Compound, System, Method, Remark, Electric quadrupole coupling constant C_Q of the O-17 nucleus [MHz]
low-density amorphous InGaZnO4 (5.53 g/cm³), "O atom (bonded to 2 Ga and 1 Zn at 1.83 to 1.94 Å), defect-free, melt-quenched sample 1", LAK on r2SCAN geometries, such values missed their lab check; a learned potential made the glass, 4.59